DFT results

DD-r2SCAN gives a Zn atom occupying a Si lattice site in alpha-quartz SiO2 (spin state with total moment 1 μB for defect charge -1 and 0 μB for defect charge -2) (remark: the carrier changes its orbital on the way; such barriers missed their lab check, and real ones can be far lower) a classical capture barrier from the configuration-coordinate curves (electron capture at charge -1) of 2.18 eV, a Marcus capture barrier (electron capture at charge -1) of 2.42 eV and a Marcus capture barrier (hole capture at charge -2) of 1.80 eV.
binary-encounter-Bethe (BEB) theory on Hartree-Fock orbitals with an ωB97M-V threshold predicts that gaseous Hacnac (name: 4-methylamino-3-penten-2-one) (remark: not checked against measurements) has a total electron-impact ionization cross section at 8 eV of 0.0384 Å², a total electron-impact ionization cross section at 10 eV of 0.482 Å², a total electron-impact ionization cross section at 12 eV of 0.993 Å², a total electron-impact ionization cross section at 15 eV of 2.08 Å², a total electron-impact ionization cross section at 20 eV of 5.43 Å² and a total electron-impact ionization cross section at 30 eV of 11.0 Å².
TASK predicts that oxygen vacancy with incorporated nitrogen near the interface between amorphous Al2O3 and the amorphous InGa3Zn2O8 beneath it (distance from interface 1 into the amorphous InGa3Zn2O8: 2.6 Å) (remark: one site in one model; a metastable level in HSE06; the same calculation in HSE06 missed its lab check) has a transition level above valence band of amorphous InGa3Zn2O8 (+1/0) of 1.70 eV.
transition-state theory on ωB97M-V//r2SCAN+rVV10 gives HfCl4 adsorbed on a full inhibitor layer of pyrrole (bound by pyrrole + OH* → C4H4N* + H2O; 3.3 per nm²) on amorphous HfO2 with 6.7 OH per nm² (1.19 nm² cell) (remark: not checked against measurements; one patch of a glass that a learned potential made; with estimated vibrations) a Arrhenius activation energy of molecular desorption (250 °C) of 1.02 eV, a log10 of the rate constant of molecular desorption in s⁻¹ (150 °C) of 6.1, a log10 of the rate constant of molecular desorption in s⁻¹ (250 °C) of 8.4 and a log10 of the rate constant of molecular desorption in s⁻¹ (350 °C) of 10.0.
HSE06 on r2SCAN+rVV10 geometries predicts that polar orthorhombic Hf0.5Zr0.5O2 (space group Pca2_1) with 3.12% of the cations replaced by Y and 3.12% by Ta (stress-free, single Hf15Zr15YTaO64 special quasirandom structure, collective polarization reversal through the nonpolar tetragonal intermediate) has a theoretical band gap (at the transition state) of 5.52 eV.
r2SCAN-D4//ωB97X-D3(BJ) gives the gas-phase dissociative ionization e⁻ + GeH2Cl2 → GeH2Cl⁺ + Cl + 2 e⁻ (remark: not checked against measurements) a thermochemical threshold energy at 0 K of 12.13 eV.
HSE06 on r2SCAN+rVV10 geometries predicts that Pca21-phase Hf0.5Zr0.5O2 doped with 6.25% Y and 6.25% Gd (cation-site basis) and containing 3.12% compensating O vacancies (O-site basis) (zero stress, single Hf14Zr14Y2Gd2O62 SQS, lowest-energy unconstrained switching path found, 32 f.u. reversed) (remark: 4f levels left out) has a theoretical band gap (at the transition state) of 4.90 eV.
RPBE gives the fcc Cu(111) / D022 Al3Ti(112) junction (listed from the bottom up, matched at 15:3 surface cells, strained by up to 2.2%, each crystal's close-packed rows turned from the last one's by 11°) (remark: the same calculation in r2SCAN missed its lab check; an idealized interface) a work of adhesion (between the lower Cu and the upper Al3Ti) of 2.19 J/m².